Simulation summary

hydroxylated (0001) slab of wurtzite ZnO (bridging OH: 5.6 nm⁻²), surface Zn atom (bonded to 3 O, and to O of the adsorbate; 1.5 Å below the adsorbate-free surface's top heavy atom) beside the adsorbed product of the step O-ZnMe* + H2O → O-Zn(OH)* + CH4 (earlier: ZnMe2 binds at O-H and loses Me as CH4), θ = 0.92 nm⁻² / r²SCAN on r²SCAN+rVV10 geometries (remark: the slab has an unscreened polarization field; the product may have lower forms) / Bader charge of Zn (ground state): 1.26 e / Bader charge of Zn (with the core hole, counting its charge): 1.86 e